DFT results

WC run on cerussite (lead carbonate), (010) face, 7.7 Å film finished: ionization potential = 6.59 eV